DFT results

| Compound | Space group | Theory | V/N [Å3/atom] |
|---|---|---|---|
| Cr5La5O14 | C2/c | DFT-HSE06 | 12 |
| Au2RuO5 | P21/c | DFT-r2SCAN | 12 |
| SnBaSb2S6 | C2/c | DFT-r2SCAN | 28 |
| Cu3Ni9Ge10Si2 | P3 | r2SCAN+rVV10 | 13 |
| In3BiTe6 | P-1 | r2SCAN+rVV10 | 36 |
| AlNi4GeO8 | R3m | r2SCAN+U | 10 |
| Ga2Au2SiO4 | P-4 | DFT-r2SCAN | 14 |
| Al2NiO5 | P-1 | r2SCAN+U | 9 |